Simulation summary

Formula & Space group & System & Functional & Remark & Formation energy [eV] \\
\hline
YCu4Ga8 & C2/m & neutral Ga vacancy (site 3 of 4), 26-atom cell, from the pure elements & r2SCAN meta-GGA & - & -0.01 \\
MgLa2GeO6 & R-3 & neutral La vacancy, 30-atom cell, from the pure elements & WC & doubtful: it includes the strain energy of another functional's geometry & 13.15 \\
Sc$_{3}$In$_{2}$AlN$_{6}$ (scandium indium aluminum nitride) & P$\bar{3}$m1, #164 & neutral Al-on-In antisite, 36-atom host supercell, chemical potentials taken from the elemental phases & DFT (PBEsol) & - & -2.58 \\
Ga2Al2P3As & C2 & neutral Al vacancy, 32-atom cell, from the pure elements & r2SCAN meta-GGA & doubtful: it includes the strain energy of another functional's geometry & 5.04 \\
HFeO$_{2}$ & P1, #1 & neutral O-site vacancy (site 3 of 4), 32-atom host supercell, chemical potentials taken from the elemental phases & HSE06 hybrid DFT & doubtful: it includes the strain energy of another functional's geometry & 3.93 \\
orthorhombic TiNiSi & - & neutral Si-on-Ni antisite, 24-atom host supercell, chemical potentials taken from the elemental phases & SOGGA & doubtful: it includes the strain energy of another functional's geometry & 0.89 \\
Nb-Co-Al compound NbCo$_{4}$Al$_{5}$ & P4/mmm, #123 & neutral Co-on-Al antisite (site 1 of 3), 40-atom host supercell, chemical potentials taken from the elemental phases & AM05 & doubtful: it includes the strain energy of another functional's geometry & 2.08 \\
MgCd$_{2}$HgTe$_{4}$ (magnesium cadmium mercury telluride) & Amm2, #38 & neutral Te-site vacancy (next to 2 Cd and 2 Hg), 32-atom host supercell, chemical potentials taken from the elemental phases & DFT-LDA & doubtful: it includes the strain energy of another functional's geometry & 2.21 \\
Ga3Se4 & P-43m & neutral Se vacancy, 28-atom cell, Se-rich & HSE06 hybrid DFT & doubtful: it includes the strain energy of another functional's geometry & -1.49 \\
Cd$_{6}$SSe$_{3}$Te$_{2}$ & Pm, #6 & neutral Se-on-Te antisite (site 1 of 2), 24-atom host supercell, chemical potentials taken from the elemental phases & DFT-LDA & doubtful: it includes the strain energy of another functional's geometry & -0.40 \\
Pd$_{2}$SbTe$_{3}$ & P$\bar{3}$, #147 & neutral Te self-interstitial, 36-atom host supercell, chemical potentials taken from the elemental phases & PET-OMat-S (machine-learned potential) & - & 1.06 \\
BaCaN$_{4}$ (barium calcium nitride) & C2, #5 & neutral Ca-on-Ba antisite, 24-atom host supercell, chemical potentials taken from the elemental phases & OFR2 & doubtful: it includes the strain energy of another functional's geometry & 0.54 \\
SrLaAgS2Te & Cmcm & neutral Te vacancy, 36-atom cell, from the pure elements & HSE06 hybrid DFT & doubtful: it includes the strain energy of another functional's geometry & 2.38 \\
Mg-La-Sn compound MgLaSn & P6$_{3}$/mmc, #194 & neutral Mg-on-Sn antisite, 36-atom host supercell, chemical potentials taken from the elemental phases & DFT (PBEsol) & - & 1.76 \\
Mg3Y3PdGa2 & P31m & neutral Mg-on-Ga antisite, 27-atom cell, from the pure elements & OFR2 & doubtful: it includes the strain energy of another functional's geometry & 1.81 \\
H$_{2}$Pb$_{3}$O$_{3}$I$_{2}$ & P$\bar{1}$, #2 & neutral I-site vacancy (1-fold site), 40-atom host supercell, chemical potentials taken from the elemental phases & r2SCAN meta-GGA & - & 2.88 \\
V-Ru-Ir compound V$_{2}$Ru$_{5}$Ir & Amm2, #38 & neutral Ir-site vacancy, 32-atom host supercell, chemical potentials taken from the elemental phases & OFR2 & doubtful: it includes the strain energy of another functional's geometry & 3.02 \\
SrHfB2C2 & P-3m1 & neutral Hf vacancy, 24-atom cell, from the pure elements & DFT (PBEsol) & - & 1.82 \\
Ba$_{2}$PrSbO$_{6}$ & R$\bar{3}$, #148 & neutral Pr-site vacancy, 40-atom host supercell, chemical potentials taken from the elemental phases & DFT (PBEsol) & doubtful & 5.40 \\
TaPdNiTe3 & - & neutral Ta vacancy in a sheet, 36-atom cell, from the pure elements & PET-OMat-S (machine-learned potential) & - & 2.46 \\
Sc$_{3}$In$_{3}$Ga$_{2}$N$_{8}$ (scandium indium gallium nitride) & C2/m, #12 & neutral Ga-on-In antisite (site 1 of 2), 48-atom host supercell, chemical potentials taken from the elemental phases & r²SCAN+D3(BJ)-ATM & - & -0.52 \\
Sc3Bi2Se & C2/m & neutral Se vacancy, 36-atom cell, from the pure elements & MACE-MPA-0 (machine-learned potential) & - & 4.28 \\
In2Ga2S5Se & C2 & neutral S vacancy (site 2 of 3), 30-atom cell, from the pure elements & r2SCAN meta-GGA & - & 3.00 \\
Ta-Rh-Ni compound TaRhNi$_{4}$ & F$\bar{4}$3m, #216 & neutral Rh-site vacancy, 24-atom host supercell, chemical potentials taken from the elemental phases & r2SCAN meta-GGA & - & 2.61 \\